| Compound | System | Functional | Remark | Bonded O–Hf distance [Å] | d(O–Hf_ads) [Å] |
|---|---|---|---|---|---|
| amorphous HfO2 with 6.7 OH per nm² | surface O atom (bonded to Hf, and to Hf of the adsorbate; 0.3 Å below the adsorbate-free surface's top heavy atom) beside the adsorbed product of the step O-H* + O-Hf(NMe2)3* → (O)2Hf(NMe2)2* + HNMe2 (earlier: Hf(NMe2)4 binds at O-H and loses NMe2 as HNMe2), coverage 0.84 per nm² | r2SCAN+rVV10 | one small patch, and a learned potential made the glass; the product may have lower forms | 1.97 | 1.95 |